First-principles data

crystal; case; theory; remark; mean Rh-Al nearest-neighbour distance for bonds between added atoms and the substrate [Å]; mean Rh-O nearest-neighbour distance for bonds between added atoms and the substrate [Å]
fcc Rh(111) under a thin melt-quenched Al2O3 layer; layer of 50 atoms per nm², mean of 2 samples, 100 Å² surface cell; r²SCAN; a learned potential made the layer; 2.85; 2.19